HSE06 predicts that a Ba_Hf-Sr_Hf pair in monoclinic hafnium(IV) oxide (remark: the host may rearrange around Ba_Hf–Sr_Hf(0); the host may rearrange around Ba_Hf(0); the host may rearrange around Sr_Hf(0)) has an E_b (> 0 is attractive) for (Ba_Hf–Sr_Hf)⁰ formed from Ba_Hf⁰ + Sr_Hf⁰ of 1.79 eV.